Calculated properties

* TiN(111) with a complete O monolayer at the would-be N positions and 1/3 ML of H bound to O, Cl atom (bonded to Al; accepting an H bond from O; one of 3 alike) of intact adsorbed AlCl3, adsorbed at an areal density of 1.08/nm²: RPBE ΔSCF on r2SCAN+rVV10 geometries (remark: not checked against measurements; an idealized termination) Cl 2p3/2 core-level shift (CLS) from Cl bound to Al in gas-phase AlCl3 after conversion to the vacuum scale by adding the adsorbate-free surface's work function -3.39 eV
* hydroxylated α-Al2O3(0001) (15.3 bridging OH/nm²), Cl atom (bonded to In; accepting an H bond from O; one of 3 alike) of intact adsorbed InCl3, adsorbed at an areal density of 0.73/nm²: PBEsol ΔSCF on r2SCAN+rVV10 geometries (remark: not checked against measurements) ΔBE(Cl 2p3/2) vs. Cl bonded to In in InCl3(g) -3.45 eV
* bare CoSi2(111), ending in a Si-Co-Si trilayer, Cl atom (in Cl3Ge; bonded to Ge, and to Si of the surface) of reacted GeCl4 (split into Cl3Ge (on Co and Si) and Cl (on Co and Si)), coverage 0.91 per nm²: r2SCAN ΔSCF on r2SCAN+rVV10 geometries (remark: not checked against measurements; other products may be lower) Cl 2p3/2 core-level shift (CLS) from Cl bound to Ge in gas-phase GeCl4 after conversion to the vacuum scale by adding the adsorbate-free surface's work function -2.73 eV, initial-state term of ΔEB(Cl 2p3/2) relative to Cl attached to Ge in GeCl4 gas, after adding the work function Φ of the adsorbate-free surface 0.11 eV, final-state contribution to the Cl 2p3/2 core-level shift relative to Cl bonded to Ge in gas-phase GeCl4, with the work function of the adsorbate-free surface added -2.84 eV
* dried amorphous SiO2 substrate with exposed, strained silicon sites and 1.4 × 10¹⁴ free OH groups per cm², Cl atom (in C3H7Cl2Si; bonded to Si; accepting an H bond from O; one of 2 alike) of reacted Si(nPr)Cl3 (split into C3H7Cl2Si (on O) and Cl (on Si)), adsorbed at an areal density of 0.69/nm²: r2SCAN ΔSCF on r2SCAN+rVV10 geometries (remark: not checked against measurements; one small patch, and a learned potential made the glass; the surface is metastable, as it has a lower form; other products may be lower) core-level Cl 2p3/2 binding-energy shift (relative to Cl bonded to Si in gaseous Si(nPr)Cl3) -0.41 eV, initial-state part of the Cl 2p3/2 shift (relative to Cl bonded to Si in gaseous Si(nPr)Cl3) 0.25 eV, final-state (screening) part of the Cl 2p3/2 shift (relative to Cl bonded to Si in gaseous Si(nPr)Cl3) -0.66 eV